First-principles data

a freestanding Hf₀.₅Zr₀.₅O₂ membrane with (011) faces and 8 cation layers, derived from the centrosymmetric Pbcn polymorph (indexing cell: 4.9 × 5.7 × 5.2 Å, cation order: alternating Hf/Zr planes, H₂O coverage: 3 per 38 Å² cell on each face) was studied in r2SCAN+rVV10 (remark: not checked against measurements; sensitive to the arrangement of H), where its effective coordination number in cation layer 1, counted from the surface with the higher vacuum level equals 5.6, its effective coordination number in cation layer 2, counted from the surface with the higher vacuum level equals 5.7, its effective coordination number in cation layer 3, counted from the surface with the higher vacuum level equals 5.8, its effective coordination number in cation layer 4, counted from the surface with the higher vacuum level equals 5.8, its effective coordination number in cation layer 5, counted from the surface with the higher vacuum level equals 5.8 and its effective coordination number in cation layer 6, counted from the surface with the higher vacuum level equals 5.8.